Within r2SCAN+rVV10, the etch step Cl2(g) → 2 Cl (together on the site's own Si), with the surface's Ge-Si (the named bond) and Si-Cl parted, and Ge-Cl formed (the first reaction of Cl2 near the Si-Ge back bond of (*Ge)(*Si)SiCl2; once the site has reacted with 1 Cl2) on Si0.5Ge0.5(100)-(2×1), with one Cl on each dimer atom (1.22 nm² cell) (remark: includes the strain of a crowded layer; one random arrangement of the alloy) is found to have a Cl-Cl distance at the transition state (a bond that the reaction breaks) of 2.11 Å and a lower bound on the transition state's imaginary frequency of 86 cm-1.